Computed values

ωB97M-V//ωB97X-D3(BJ) predicts that the gas-phase dissociative electron attachment e⁻ + Sc(OH)(OiPr)2 → Sc(OH)(OiPr) + OiPr⁻ (remark: not checked against measurements) has a thermochemical threshold at 0 K of 3.23 eV. r²SCAN gives hafnium disilicide (Cmcm, No. 63) a bulk DOS at the Fermi level of 0.216 states/(eV atom). HSE06 ΔSCF on r²SCAN+rVV10 geometries gives a surface Ge atom (bonded to 3 Ge, and to Al of the adsorbate; 0.2 Å below the adsorbate-free surface's top heavy atom; one of 2 alike) beside the adsorbed product of the step AlMe3 → AlMe2* + Me* on clean Ge(100)-p(2×2) surface with asymmetric dimers (coverage 0.78 per nm²) (remark: its lab check passed, but had no case like this; a 3p hole stands in for the 3d one; the product may have lower forms) a binding energy Eb of the germanium 3d5/2 level with respect to the vacuum level of the surface without adsorbates (calibrated to one measured line) of 33.26 eV and a Ge 3d5/2 CLS relative to the substrate component of -0.57 eV. HSE06 on r²SCAN geometries gives an H atom (of a hydroxyl; nearest O at 1.007 and 1.60 Å; its O has Zn at 1.98 Å (which has 4 O), Zn at 2.00 Å (4 O), In at 2.20 Å (5 O)) at interstitial H (charge +1; as a hydroxyl; nearest metals Zn at 2.4 Å, Zn at 2.4 Å, In at 2.6 Å, Ga at 2.7 Å and In at 2.9 Å) in amorphous In-Ga-Zn-O (In:Ga:Zn = 5:1:6) (remark: such values missed their lab check, which had only other elements; a learned potential made the glass) a ²H C_Q of 0.175 MHz and an electric-field-gradient (EFG) asymmetry η of 0.05. PBEsol predicts that Ni randomly substituted for Cu in copper dialuminide (I4/mcm, No. 140) (6.2 per 100 lattice sites, or 19% of the Cu sites) has a typical Ni–Ni NN distance of 4.22 Å, a typical interatomic distance from nickel to the closest copper atom of 2.40 Å, a typical interatomic distance from nickel to the closest aluminum atom of 2.48 Å, a typical Cu–Cu NN distance of 2.39 Å, a typical interatomic distance from copper to the closest aluminum atom of 2.54 Å and a typical Al–Al NN distance of 2.71 Å. PBEsol predicts that the band of the symmetric Hf-O stretch of O bonded to C and Hf (mixed with the O-C stretch of CH3 bonded to O; one mode per cell) at the reacting site after the step O-Hf(OMe)3* + H2S → O-Hf(OMe)2(SH)* + MeOH (earlier: Hf(OMe)4 monomer binds at O-H and loses OMe as MeOH) on Q³ α-cristobalite SiO2(101) surface (4.9 SiOH nm⁻²) (1.6 nm² cell) (remark: not checked against measurements; the product may have lower forms; less sure, as it couples to atoms that were held) has an IR intensity per cell with the field normal to the surface of 0.8 km/mol. r²SCAN+rVV10 predicts that a shorted capacitor of wurtzite Al0.67Sc0.33N (0001) between Ti-ended TiN(111) electrodes (8 cation planes thick, ordered alloy with zigzag chains of the rarer cation, rock-salt TiN strained to fit the film, abrupt single-domain model, with Hf in place of all the outermost cations at its top interface, polarized away from the top interface) (remark: the same calculation in HSE06 missed its lab check; the electrode is strained by up to 5.6%) has an n-type Schottky barrier with polarisation pointing away from the interface of 0.79 eV, an n-type SBH (polarization into the interface) of 1.83 eV, a hole Schottky barrier height with polarization pointing away from the interface of 2.64 eV and a depth of the valence-band maximum below the electrode Fermi level (P toward the interface) of 1.60 eV. HSE06 predicts that a complex of substitutional indium and a nickel interstitial in silicon (net spin 1 μB at charge 0 and 0 μB at charge -1, in a metastable form at charge -1) (remark: from an extrapolated curve; such barriers missed their lab check, and real ones can be far lower) has a classical barrier to hole trapping by the defect in charge state -1, from configuration-coordinate curves of 1.81 eV. HSE06 predicts that a C vacancy near the nitrided SiO2/4H-SiC interfaces on both polar faces (0.8 Å into the 4H-SiC from interface 2, the C face, (000-1), of 4H-SiC against nitrided SiO2, at a site bonded to 1 O + 3 Si) (remark: one site in one model; a metastable level; the defect moves or rebonds away from this site; this method missed its lab check) has a Fermi level above the 4H-SiC VBM at which charge states +2 and +1 have equal formation energy of 0.96 eV, a thermodynamic charge-transition level ε(+2/+1) below the conduction-band minimum of 4H-SiC of 2.17 eV, a thermodynamic charge-state transition energy (+2/+1) measured from the valence band top of amorphous SiO2 of 3.24 eV and an Ec − E(+2/+1), amorphous SiO2 of 4.23 eV. PW6B95-D3(BJ)//ωB97X-D3(BJ) predicts that the gas-phase abstraction Ni(EtCp)2 + CH3 → Ni(cyclo[C(CHCH3)CHCHCHCH])(EtCp) + CH4 (remark: the same calculation in ωB97M-V missed its lab check on transition metals' reaction enthalpies) has a ΔH of reaction at 298 K of -95.6 kJ/mol. DD-PBE0 on HSE06 geometries gives a complex of sulfur incorporated on the oxygen sublattice and silicon incorporated on the hafnium sublattice in m-hafnium oxide (charge -1, spin 1/2, on the O site with 4 Hf at a mean 2.20 Å, about C1 symmetry, nucleus: Hf with 6 O at 2.03 to 2.21 Å and 1 S at 2.50 Å, 4.33 Å from the atom with the most spin) (remark: this charge is never the stable one; the isotropic part lacks core polarization) a ¹⁷⁷Hf Fermi contact hyperfine interaction of 43.7 MHz and an axial part (A∥ − A_iso)/2 of the ¹⁷⁷Hf hyperfine tensor of 4.72 MHz. harmonic transition-state theory on r²SCAN+rVV10//rev-vdW-DF2 predicts that H2O* → OH* + H* on Mo(110) precovered with 5.3 Cl/nm² (1.12 nm² cell) (remark: the same calculation in rev-vdW-DF2 missed its lab check on clean surfaces' barriers; any barrier to entering the layer is left out) has a common logarithm of the reaction probability per surface collision from the gas phase at 300 °C, layer blocking not included of -2.8. r²SCAN+rVV10 predicts that the reaction WF6 → WF5* + F* (dissociative adsorption) on clean (111) surface of Pd (1.05 nm² cell) (remark: not checked against measurements; r2SCAN+rVV10's magnetism here may be an artefact) has an energy of adsorption before reaction, with negative values for bound states of -0.57 eV, a reaction energy from separated reactants to product of 0.14 eV and a reaction energy relative to the separated reactants, product at the best site found of 0.05 eV. r²SCAN+rVV10 predicts that initially bare Cu(100), after adsorbing 7.9 S per nm² (1.01 nm² cell) (remark: from a provisional projection) has a ⟨ICOHP⟩ of intact Cu–Cu back bonds, before modification, surface Cu sites taking up 2 added S of -0.91 eV and a back-bond strength as mean ICOHP after modification, intact Cu–Cu bonds of surface Cu bonded to 2 added S of -0.73 eV. DD-PBE0 predicts that F occupying the oxygen site in amorphous 1:2:1 In-Ga-Zn oxide (at an O site originally bonded to Ga at 1.82 Å, Ga at 1.85 Å, Ga at 2.09 Å) (remark: a learned potential made the glass; not checked against measurements; one site in one model) has a Fermi level, counted upwards from the conduction band minimum, at which the ion takes two electrons and parts into a neutral O vacancy and a distant ion (charge +1) of -0.14 eV. r²SCAN+rVV10 gives Be and Ge co-doped wurtzite AlN (8.33% and 8.33% of cation sites, respectively) (stress-free, one quasi-random Al40Be4Ge4N48 cell) a mean internal coordinate u of 0.3813. PBEsol gives the band of the Si-N stretch of NH bonded to Hf and Si (one mode per cell) at the reacting site after the step N-H* + Hf(NMe2)4 → N-Hf(NMe2)3* + HNMe2 on (0001) surface of β-Si3N4 bearing 6.0 NH2 and 6.0 NH per square nanometer (1.5 nm² cell) (remark: not checked against measurements; the product may have lower forms) an IR intensity per cell with the field normal to the surface of 82 km/mol. ωB97M-V/SMD//B3LYP-D4 gives the intermediate in the aqueous cleavage of the Ge-Ge bond of Ge(GeH3)2(OH)-GeH3 (a cluster model of germanium) by HF2⁻ with NH4⁺ (3 further explicit waters, etchant at 1 mol/L, its parts already together, direct path with no adduct; at this point: with the bond broken and a new group on the center) an IAO partial charge of the central Ge of 0.92 e, an IAO charge on the leaving Ge of -0.40 e and a WBI of the newly formed Ge–F bond of 0.51. RPBE + transition-state theory with a kT/h prefactor predicts that a C dangling bond (backed by three Si) near the interface of Al2O3 on 4H-SiC(0001) (0.9 Å into the 4H-SiC from interface 2, the C face, (000-1), of 4H-SiC against Al2O3, total charge 0, reaction: C-H → bare C + H in a nearby bond) (remark: one path at one site in one model; may include a change elsewhere in the stack; the same calculation in HSE06 missed its lab check) has a base-10 logarithm of the zero-point-corrected forward rate in s⁻¹ at 125 °C of -22.5, a base-10 logarithm of the zero-point-corrected forward rate in s⁻¹ at 400 °C of -7.8, a log10(k_reverse [s⁻¹]) at 125 °C, incl. ZPE of 6.6 and a log10(k_reverse [s⁻¹]) at 400 °C, incl. ZPE of 9.4. HSE06 gives CaNiIn4 (Cmcm, No. 63) (remark: not checked against measurements) a G/A (ballistic) across (001) of 0.453 ×10¹⁵ S/m², a G/A (ballistic) across (100) of 0.555 ×10¹⁵ S/m², a G/A (ballistic) across (010) of 0.383 ×10¹⁵ S/m², a G/A (ballistic) across (110) of 0.549 ×10¹⁵ S/m², a G/A (ballistic) across (101) of 0.530 ×10¹⁵ S/m² and a G/A (ballistic) across (011) of 0.456 ×10¹⁵ S/m². RPBE gives As diffusion along the coincident-site Rh(111)/Al2O3(0001) heterointerface (Al-terminated α-Al2O3) (matched at 3:1 surface cells, rotated by 30°, Al2O3 strained by -2.2% and -2.2%) (remark: the same calculation in r2SCAN missed its lab check; an idealized interface; the cell's two interfaces act on each other across the thin layer) a migration barrier of the As_Rh–V_Rh complex in the [-101] direction of 1.21 eV and a migration barrier of the As_Rh–V_Rh complex in the [1-21] direction of 1.21 eV. rev-vdW-DF2 predicts that a bilayer of ZrSSe (S-Zr-Se from the bottom) on SnS2 in AbC AbC stacking (sites lettered from the bottom, anions in capitals, strained to a common lattice) (remark: not checked against measurements) has a valence band maximum with respect to the top-surface vacuum level of -5.977 eV and a CB edge position vs. top vacuum level of -5.549 eV. PBEsol on HSE06 geometries predicts that a complex of tin incorporated on the gallium sublattice and an arsenic vacancy defect in gallium arsenide (charge +1, spin 1/2, about Cs symmetry, nucleus: Ga with 4 As at 2.45 to 2.46 Å, 7.85 Å from the atom with the most spin) (remark: this charge is never the stable one; the isotropic part lacks core polarization) has an A_iso(⁶⁹Ga) of 102 MHz and a b(⁶⁹Ga) (axial hf term, A∥ = a + 2b) of 5.62 MHz. r²SCAN predicts that a Ga atom (bonded to 5 O; 3.03 Å from the defect) at interstitial H (charge -1; as a hydroxyl; nearest metals Ga at 2.4 Å, In at 2.7 Å, In at 2.8 Å, Ga at 3.0 Å and Ga at 3.1 Å) in amorphous In-Ga-O with In:Ga = 1:1 (remark: not checked against measurements; a learned potential made the glass; it may ionize in a larger cell; metals trap two of the electrons, and in HSE06 such forms are almost never as stable as charge +1; without the cell's charged background, about 0.2 eV higher per unit of positive charge; with the core hole its sign may differ) has a Ga 1s BE shift (initial state only) vs. mean Ga BE of the defect-free film of 0.05 eV and a Ga 1s binding energy shift in the initial-state approximation, relative to the same atom without the defect of -0.04 eV. r²SCAN ΔSCF on r²SCAN+rVV10 geometries gives a surface Co atom (bonded to 7 Si, and to Ti of the adsorbate; 0.5 Å below the adsorbate-free surface's top heavy atom) beside intact adsorbed TiI4 on Si-terminated bare CoSi2(111) surface (outermost trilayer Si-Co-Si) (coverage 0.91 per nm²) (remark: its lab check passed, but had no case like this; partly dissociated, with a bond stretched by over 18%; at best metastable, as a reacted form is lower) a Co 2p3/2 CLS relative to the substrate component of 0.29 eV, a Co 2p3/2 XPS shift due to initial-state effects, measured from the substrate's own peak of 0.45 eV and a final-state term of ΔEB(Co 2p3/2) relative to the substrate peak of -0.16 eV. ωB97M-V/SMD//B3LYP-D4 gives the splitting of the Si–Si linkage of SiH3-SiH3 (a cluster representing silicon) by HF dissolved in water (4 further explicit waters, etchant at 1 mol/L, associative path) (remark: this method missed its lab check; a structure keeps a stray imaginary mode) a ΔE(TS2) relative to separated reactants, Si-Si bond cleavage with H transfer of 60.7 kJ/mol. ωB97X-D3(BJ) predicts that the transition state of the gas-phase abstraction NbH3Cp2 + CH3 → NbH2Cp2 + CH4 (doublet path) has a r(Nb–H) for the bond being broken of 1.76 Å, a Nb–H Mayer BO (bond being broken) of 0.77, a length of the developing carbon–hydrogen bond of 2.00 Å and a Mayer bond index for the forming C-H bond of 0.16. LAK on r²SCAN geometries gives a Zn atom (bonded to 4 O; 3.91 Å from the defect) at interstitial H (charge -1; as H on metal; nearest metals Zn at 1.6 Å, In at 2.0 Å, In at 2.7 Å, Zn at 2.7 Å and Zn at 2.8 Å) in amorphous In-Zn-O with In:Zn = 1:1 (remark: such values missed their lab check; a learned potential made the glass; usually not the lowest form at this charge; includes a lasting rearrangement of the glass) a ⁶⁷Zn quadrupole coupling constant (C_Q) of -22.0 MHz. r²SCAN gives nitrogen hopping between interstitial positions in ruthenium dioxide (P42/mnm, No. 136) (at rest N takes a site of O and pushes that atom out, at the highest saddle for diffusion in three dimensions, N next to 2 O and 2 Ru) (remark: run without spin, though r2SCAN would give the crystal moments) a net Bader charge of nitrogen of -0.23 e and a volume of the N atom's Bader basin of 8.1 Å³. r²SCAN ΔSCF on r²SCAN+rVV10 geometries predicts that a surface Ta atom (bonded to H and 10 Ta, and to N of the adsorbate; 0.1 Å above the adsorbate-free surface's top heavy atom) beside the adsorbed product of the step N2H4 → NHNH2* + H* (N2H4 dissociates at a bond to H) on clean (110) surface of tantalum (coverage 0.81 per nm²) (remark: the product may have lower forms) has a Ta 4f7/2 binding energy (referenced to the Fermi level, calibrated to one measured line) of 22.13 eV, a Ta 4f7/2 CLS relative to the substrate component of 0.57 eV, a Ta 4f7/2 XPS shift due to initial-state effects, measured from the substrate's own peak of 0.62 eV and a final-state term of ΔEB(Ta 4f7/2) relative to the substrate peak of -0.05 eV. r²SCAN gives bismuth incorporated on the gallium sublattice in monoclinic gallium oxide (on the Ga site with 6 O neighbours at a mean 2.00 Å, net spin 0 μB at charge +2 and 1 μB at charge +1) (remark: the host also self-traps holes; such energies were too low in their lab check) a vertical optical emission energy, defect to valence band, charge +1 before capture of 0.08 eV and a Franck-Condon photoionization energy for hole release from charge +2 of 2.21 eV. RPBE on r²SCAN+rVV10 geometries gives a lone tantalum (Ta) atom on free-standing pristine monolayer h-BN, lattice stretched 4% in both in-plane directions (remark: not checked against measurements; assumes that the spin changes freely) an Eb for penetration through the sheet, from the landing site of 2.94 eV.